Simulation summary

GaFe₅ [C2/m]; r2SCAN; bulk modulus B 164 GPa
L21 TiRu₂Ge, (311) surface; r2SCAN; work function Φ 3.62 eV
SnIn₂MgN₄ [I4̄2m]; r2SCAN; volume 14.8 Å³/atom
Zn₂GeS₄ [Pmn2₁]; r2SCAN; bulk modulus B 43 GPa
YMn2B6 [Immm], (130) surface; r2SCAN; surface energy per unit area 2.46 J/m2
Ca₃SbP [Pm3̄m]; r²SCAN+rVV10; volume 30.7 Å³/atom
MnP-type RhSi; r2SCAN; net magnetization 0.00 μ_B/atom
hexagonal InFeO₃ [P6₃/mmc]; HSE06; calculated E_g (direct) 3.09 eV; ρ_calc 6.19 g/cc; formation energy with respect to competing phases 8 meV atom⁻¹
ZnB4O7 [Cmcm]; the RPA on the bulk modulus (on r²SCAN's orbitals); RPA bulk modulus 243.1 GPa
FeMn₃Ge₂ [Amm2]; r2SCAN; net magnetization 0.00 μ_B/atom
AlFeSi [I4mm]; r2SCAN; calculated E_g 0.00 eV
FeV [Pm3̄m]; PBEsol+DMFT at 600 K with a fixed double counting, paramagnetic; band gap of the paramagnetic state from DMFT 0.0 eV; mass renormalisation factor within DMFT 2.20; Sommerfeld constant per formula unit calculated within DMFT 31.3 mJ/(mol K²); largest instantaneous local magnetic moment along one axis from DMFT 1.94 μB; long-time μ_loc (DMFT) 0.95 μB
Ti5Te8 [C2/m]; r²SCAN+rVV10; volume 25.8 Å³/atom
ScBiO₄ [P2/c]; the RPA on formation and cohesion (on r²SCAN's orbitals); E_coh (RPA) 4.86 eV atom⁻¹; RPA energy of formation ΔE_f -2.15 eV atom⁻¹
VB₂F₈ [C2/m]; r²SCAN+U+rVV10; bulk modulus B 22 GPa
black ZnP₂; the RPA on a reaction (on r²SCAN's orbitals); RPA-calculated energy liberated on incorporation of O₂ 6.35 eV per molecule
BiPd₉Mn₂ [P4/mmm]; r2SCAN; shear modulus of elasticity 49 GPa; Young's modulus E 133 GPa
cubic Laves phase Co₂Y; r²SCAN+DMFT at 600 K with a fixed double counting; magnetic-ion character at the poorer band edge in DMFT, set to 0 if gapless or if a wide band determines the gap 0.00 %
orthorhombic YLaO₃ [Pnma]; r2SCAN; ρ_calc 6.00 g/cc; formation energy with respect to competing phases 16 meV atom⁻¹; cohesion energy 7.08 eV atom⁻¹
AlIn₂AsSe₃ [Cm]; HSE06; calculated E_g (direct) 1.30 eV; calculated SOC-corrected band gap 1.14 eV
MgB2O4 [Pbcn]; the RPA on formation and cohesion (on r²SCAN's orbitals); RPA energy of formation ΔE_f -2.74 eV atom⁻¹; E_coh (RPA) 5.94 eV atom⁻¹
InHgAsSe [R3m]; r²SCAN+rVV10; ρ_calc 6.83 g/cc; formation energy with respect to competing phases 24 meV atom⁻¹; cohesion energy 2.61 eV atom⁻¹; DOS(E_F) 0.00 per eV per atom
YPtCu [Cmcm]; r2SCAN; volume 18.6 Å³/atom
Mg2Cr3TiS8 [R-3m]; r2SCAN; largest atomic magnetic moment 2.83 μB; J_s 0.43 T; energy gain of the FM state over the most stable alternative spin configuration 9 meV per magnetic atom
SrSHI [P6₃mc]; the RPA on formation and cohesion (on r²SCAN's orbitals); E_coh (RPA) 3.38 eV atom⁻¹; RPA energy of formation ΔE_f -1.44 eV atom⁻¹
CoSr₂Si₂O₇ [P4̄2₁m]; r²SCAN+U; volume 13.9 Å³/atom
Ta₄Sr₅O₁₅ [P3̄m1]; HSE06; heat of formation -3.12 eV atom⁻¹
Hf4NbSn3 [P-31m]; r2SCAN; ρ_calc 11.32 g/cc; formation energy with respect to competing phases -14 meV atom⁻¹; cohesion energy 5.63 eV atom⁻¹; DOS(E_F) 0.57 per eV per atom
CoTa₂B₂ [Immm]; r2SCAN; net magnetization 0.00 μ_B/atom
SrBaNI [R3̄m]; HSE06; calculated E_g 2.36 eV
Sc₂Cu₂Sr₃O₅S₂ [I4/mmm]; r²SCAN+rVV10; ρ_calc 4.89 g/cc; cohesion energy 5.77 eV atom⁻¹
Ga2SiSe [I-42d]; r²SCAN+rVV10 (remark: the crystal is unstable); energy released on O₂ uptake 9.33 eV per molecule